Fe2LiNaF7 (Imma) by r²SCAN -> largest spin moment on one atom 4.160 μB